DFT results

an O vacancy in the near-interface region of amorphous Al$_{2}$O$_{3}$ on a single WSe$_{2}$ layer (z = 1.7 Å into amorphous Al$_{2}$O$_{3}$, with z = 0 at interface 1) was studied in HISS (remark: one site in one model; shallow levels aren't counted; a lower structure may be missing), where its q$_{stable}$ at E$_{F}$ = E$_{V}$(monolayer WSe$_{2}$) equals 2 e and its most stable charge state for E$_{F}$ at the CBM of single-layer WSe$_{2}$ equals 0.00 e.